DFT results

We ran rev-vdW-DF2 on the reaction Mo((CH3)3CNH)N* + H* → MoN* + (CH3)3CNH2* on Mo/N-terminated β-Mo2N(001) (remark: this method missed its lab check; the saddle is only one stage's, and another may be higher; DFT didn't follow the whole path) and found that its activation barrier with respect to the separately adsorbed reactants is 1.93 eV.
When a Hf atom (bonded to 4 Br, and to 2 O of the surface) of intact adsorbed HfBr4 on amorphous SiO2 with 4.1 OH per nm² (coverage 0.69 per nm²) is calculated with PBEsol ΔSCF on r2SCAN+rVV10 geometries (remark: its lab check passed, but had no case like this; one small patch, and a learned potential made the glass; the surface is metastable, as it has a lower form; its calibration, in a metal, may not carry over; less sure for a transition metal in a compound), the Hf 4f7/2 core-level binding energy (CLBE, from the surface's pre-adsorption vacuum level, aligned to one measured peak) is 22.44 eV.